First-principles data

We ran r2SCAN+rVV10 on a hexagonal magnesium gallium germanide Mg6GaGe2(11-22) slab (P-62m, #189) and found that its surface formation energy is 0.91 J m⁻².
We ran r2SCAN meta-GGA on a tetragonal intermetallic Mn6RuRh(111) slab (P4/mmm, #123) and found that its surface formation energy is 2.09 J m⁻².
We ran r2SCAN meta-GGA on a hexagonal intermetallic MnCuGa(11-24) slab (P63/mmc, #194) and found that its surface formation energy is 1.39 J m⁻².
We ran r2SCAN+rVV10 on a monoclinic potassium silver telluride KAg3Te2(11-2) slab (C2/m, #12) and found that its surface formation energy is 0.42 J m⁻².
When a monoclinic CdSnAsP(021) slab (Cc, #9) is calculated with r2SCAN meta-GGA, the surface formation energy is 0.62 J m⁻².
We ran r2SCAN meta-GGA on a tetragonal Sr2SbCl(105) slab (I41/amd, #141) and found that its surface formation energy is 0.42 J m⁻².
When a tetragonal Si2BP(001) slab (I-42d, #122) is calculated with r2SCAN meta-GGA (remark: may be polar), the surface formation energy is 1.82 J m⁻².
When the (1-22) surface of Na4WO5 (P-1) is calculated with r2SCAN meta-GGA, the surface formation energy is 0.72 J m⁻².
We ran r2SCAN meta-GGA on the (110) surface of antiperovskite Ca3SnO (Pm-3m) (remark: may be polar) and found that its surface formation energy is 1.41 J m⁻².
We ran r2SCAN meta-GGA on a cubic intermetallic Ta5Re3(321) slab (Im-3m, #229) and found that its surface formation energy is 3.51 J m⁻².
When a tetragonal barium niobium oxide Ba2Nb5O9(100) slab (P4/mmm, #123) is calculated with r2SCAN meta-GGA, the surface formation energy is 1.33 J m⁻².
We ran r2SCAN meta-GGA on an orthorhombic intermetallic TaZnAl(021) slab (Cmcm, #63) and found that its surface formation energy is 2.30 J m⁻².
We ran r2SCAN meta-GGA on a trigonal Cr5S6(2-1-11) slab and found that its surface formation energy is 0.75 J m⁻².
When an orthorhombic cobalt gallium germanide Co3Ga2Ge(151) slab (Cmmm, #65) is calculated with r2SCAN meta-GGA, the surface formation energy is 1.49 J m⁻².
We ran r2SCAN meta-GGA on the (130) surface of Pd5Se4 (I4/m) (remark: perhaps lowered by a distortion) and found that its surface formation energy is 0.42 J m⁻².
When a monoclinic vanadium iron silicide VFe3Si2(11-2) slab (C2/m, #12) is calculated with r2SCAN meta-GGA, the surface formation energy is 2.26 J m⁻².
We ran r2SCAN meta-GGA on a tetragonal zirconium nickel silicide ZrNi2Si2(112) slab (I4/mmm, #139) (spin polarization neglected) and found that its surface formation energy is 2.11 J m⁻².
When a spinel CuInSnS4(001) slab (Imma, #74) is calculated with r2SCAN meta-GGA, the surface formation energy is 0.40 J m⁻².
When a monoclinic gadolinium zirconium oxide Gd2ZrO5(310) slab (C2/c, #15) is calculated with r2SCAN meta-GGA, the surface formation energy is 0.98 J m⁻².
When the (10-11) surface of Zr2AlN (P63/mmc) is calculated with DFT (PBEsol), the surface formation energy is 1.88 J m⁻².
We ran r2SCAN meta-GGA on an orthorhombic intermetallic Ti3W13(122) slab (Amm2, #38) and found that its surface formation energy is 3.57 J m⁻².
When a tetragonal intermetallic HfCoGa5(102) slab (P4/mmm, #123) (spin polarization neglected) is calculated with r2SCAN meta-GGA, the surface formation energy is 1.21 J m⁻².
When a cubic silver cadmium antimonide AgCdSb(331) slab (F-43m, #216) is calculated with r2SCAN+rVV10, the surface formation energy is 0.74 J m⁻².
When the (01-12) surface of In3GaO6 (R3) is calculated with r2SCAN+rVV10, the surface formation energy is 1.57 J m⁻².
When a (001) slab of tetragonal BaH(OH) (P4/nmm, #129) is calculated with r2SCAN meta-GGA, the surface formation energy is 0.46 J m⁻².
When the (11-26) surface of CuGeAsTe (R3m) is calculated with r2SCAN meta-GGA, the surface formation energy is 0.41 J m⁻².
We ran r2SCAN meta-GGA on an orthorhombic intermetallic SrRh2Al10(010) slab (Cmcm, #63) and found that its surface formation energy is 1.24 J m⁻².
When an orthorhombic calcium iridium oxide Ca2IrO5(210) slab (Pnma, #62) is calculated with r2SCAN meta-GGA, the surface formation energy is 0.78 J m⁻².
We ran r2SCAN meta-GGA on the (100) surface of Ti2GeSi (P21/m) and found that its surface formation energy is 1.64 J m⁻².
We ran r2SCAN+rVV10 on the (010) surface of Cd2ZnSe2S (Imm2) and found that its surface formation energy is 0.50 J m⁻².
We ran r2SCAN meta-GGA on the (100) surface of Y2MgSe4 (Fd-3m) and found that its surface formation energy is 0.55 J m⁻².
We ran r2SCAN meta-GGA on the (01-15) surface of ScMg3Rh4 (R-3m) and found that its surface formation energy is 1.91 J m⁻².